[HISS] In dangling bond (back-bonded to two P and one O) near the HfO2/In-terminated InP(001) interface, 0.9 Å into the InP from interface 2, the lower cation-terminated (001) face of InP against HfO2, total charge +1, reaction: In-H + H in a bond of the channel → bare In + H2 (remark: one path at one site in one model; the bonds that change differ from those named; the reactants have a lower arrangement; not checked against measurements): initial state (IS) energy with the zero set at the noninteracting neutral dangling bond, gas-phase H2 and InP valence-band-edge hole = -1.03 eV